{"compound": "Ir2Ni12CuAg", "space_group": "Cmmm", "method": "BEEF-vdW", "remark": "doubtful: it includes the strain energy of another functional's geometry", "E_mix (ref. IrNi₆Cu and IrNi₆Ag, both Fmmm) [meV atom⁻¹]": 4.060}